Computed values

non-crystalline Ga-Zn oxide of metal composition Ga:Zn = 1:2, O atom (bonded to 1 Ga and 2 Zn; 3.75 Å from the defect) at interstitial H (charge +1; as a hydroxyl; nearest metals Ga at 2.4 Å, Zn at 2.5 Å, Zn at 2.6 Å, Ga at 2.8 Å and Zn at 3.1 Å); LAK on r2SCAN geometries (remark: such values missed their lab check; a learned potential made the glass; the sign means little, as η is near 1); ¹⁷O quadrupole coupling C_Q (eQV_zz/h): -4.67 MHz
*CH<sub>3</sub>CH → *CH<sub>3</sub> + *CH on the Si-terminated (112) facet of tetragonal-phase MoSi<sub>2</sub>; harmonic transition-state theory on rev-vdW-DF2 (remark: this method missed its lab check on barriers); log₁₀ of the forward rate constant k<sub>f</sub> (s⁻¹) at 200 °C: -5.3; log₁₀ of the forward rate constant k<sub>f</sub> (s⁻¹) at 300 °C: -2.0; log₁₀ of the forward rate constant k<sub>f</sub> (s⁻¹) at 400 °C: 0.3
an isolated pair of neutral Ba and Bi atoms, lowest electronic state found; scalar-relativistic r2SCAN; highest occupied molecular orbital (HOMO) energy at r = 1.5 Å: -2.07 eV; highest occupied molecular orbital (HOMO) energy at r = 1.6 Å: -2.86 eV; highest occupied molecular orbital (HOMO) energy at r = 1.8 Å: -2.84 eV; highest occupied molecular orbital (HOMO) energy at r = 2 Å: -2.68 eV; highest occupied molecular orbital (HOMO) energy at r = 2.2 Å: -3.09 eV; highest occupied molecular orbital (HOMO) energy at r = 2.4 Å: -3.51 eV
m-hafnium dioxide, As<sub>Hf</sub>, M<sub>tot</sub> = 0 μ_B at q = -3, M<sub>tot</sub> = 1 μ_B at q = -4; r2SCAN (remark: one charge is never the lowest (negative U); the same atoms are lower as another defect; a lower electronic state was found; it has rearranged away from the named sites; one vibration describes it poorly; one charge would lose its carrier to a band; such barriers missed their lab check, and real ones can be far lower); E<sub>b</sub>,n (classical, CC diagram, q = -3 before capture): 1.78 eV
reaction Si<sub>2</sub>H<sub>6</sub>* + F* → SiH<sub>3</sub>SiH<sub>2</sub>* + HF* on Ir(111) precovered with 7.8 F per nm², in-plane cell area 1.03 nm²; RPBE//rev-vdW-DF2 (remark: an adsorbed state may be short-lived; only a state on top of the layer, and a chemisorbed one may have been missed; it may split as it lands; only an estimate, as no saddle converged; a reactant or product has no intact minimum); activation barrier with respect to the separately adsorbed reactants: 0.02 eV
a-InGaZnO<sub>4</sub> at a low density of 5.53 g/cm³, Ga atom (bonded to 4 O; 3.87 Å from the defect) at an O vacancy holding one H (charge +1; as H on metal; the missing O was bonded to 1 In, 1 Ga and 1 Zn; nearest metals Zn at 1.9 Å, In at 2.1 Å, Ga at 2.7 Å, Zn at 3.4 Å and Zn at 3.4 Å); LAK on r2SCAN geometries (remark: such values missed their lab check; a learned potential made the glass; includes a lasting rearrangement of the glass); C_Q(⁷¹Ga): 16.7 MHz
aqueous reaction with reactants Si(CH<sub>3</sub>)(OSiH<sub>3</sub>)<sub>3</sub> and HCl and products SiCl(CH<sub>3</sub>)(OSiH<sub>3</sub>)<sub>2</sub> and SiH<sub>3</sub>(OH), un-ionized molecules at 1 M in pure water, without explicit solvation; DLPNO-CCSD(T)/CBS//B3LYP-D4 plus ωB97M-V/SMD solvation (remark: checked against only a few measurements); change in Gibbs energy on reaction at 25 °C: 9.9 kJ/mol
partially I-substituted Si(100)-(2×1):H (one H per dimer atom, 5.1 H nm⁻² exchanged for I), surface area of 1.18 nm² per cell; r2SCAN+rVV10 (remark: this method missed its lab check on level shifts); E<sub>vac</sub>(modified) − E<sub>vac</sub>(unmodified), each relative to the potential deep in the slab: 0.53 eV